Calculated properties

a single fluorine atom on the (111) face of platinum was studied in r²SCAN+rVV10 (remark: the program warned about an electronic state), where its adatom–Pt bond length (shortest) at the lowest-barrier diffusion transition state equals 2.07 Å, its transition-state height above the clean surface's topmost atom, for the lowest-barrier hop equals 1.66 Å, its Bader charge at the saddle point for the most favorable hop equals -0.59 e and its absolute Hirshfeld spin moment of the adatom at the saddle point of the easiest hop equals 0.00 μB. a single Ge adatom on monolayer 1T-PtSe2 was studied in r²SCAN+rVV10, where its shortest interatomic distance to Pt at the equilibrium adsorption site (lowest in energy) equals 2.46 Å, its height above the topmost atom of the clean surface at the most stable adsorption site equals 1.10 Å, its Bader partial charge at the energetically preferred site equals 0.67 e and its absolute Hirshfeld spin moment of the adatom at its most stable site equals 0.00 μB.